DFT results

crystal & space group & case & method & remark & ionisation energy [eV] \\
\hline
rhombohedral GeBi$_{2}$Te$_{4}$ & R3m & 2D slab, 1 layer & rVV10 & doubtful & 5.43 \\
rhombohedral SbGaSe$_{2}$Te & R3m & 2D slab, 1 layer & DFT (LDA) & doubtful & 4.67 \\
trigonal GaInSb$_{2}$ & P3m1 & (11$\bar{2}$0) slab, 6.8 Å film & LAK & - & 5.01 \\
PbFCl-type BaFI & - & (100) slab, 11.5 Å film & DFT (r2SCAN) & - & 5.36 \\
hexagonal InTe & P6$_{3}$/mmc & 2D slab, 3 layers & DFT (LDA) & - & 5.00 \\
wolframite-type ScTaO$_{4}$ & - & (010) slab, 11.3 Å film & r2SCAN+D3(BJ) & - & 7.32 \\
ZrO2 & - & (001) film, about 8 Å thick & SCAN & - & 7.45 \\
Al2GaPAs2 & Imm2 & (100) surface, 5.9 Å film & HSE06@PBE & - & 5.73 \\
trigonal SrAs$_{2}$O$_{6}$ & P$\bar{3}$1m & (11$\bar{2}$0) slab, 9.8 Å film & DFT-PBEsol & - & 7.32 \\
cubic CaHF & F$\bar{4}$3m & (110) slab, 11.6 Å film & HSE06@PBE & - & 5.71 \\
Bi2Te2Se & R-3m & sheet, 2 layers & DFT (LDA) & - & 5.25 \\
cubic C & Fd$\bar{3}$m & (110) slab, 3.8 Å film, hydrogen-capped & DFT-PBEsol & - & 3.88 \\